First-principles data

* intermetallic Mg4ScAg3 [Im-3m]: r²SCAN (remark: doubtful: the cell and its end members may not have kept one structure) alloy formation enthalpy from the Pm-3m parent compounds MgSc and MgAg 119.1 meV atom⁻¹
* intermetallic Mg2ScAg [P4/mmm]: SCAN (remark: doubtful: it includes the strain energy of another functional's geometry) alloy formation enthalpy from the Pm-3m parent compounds MgSc and MgAg 0.503 meV atom⁻¹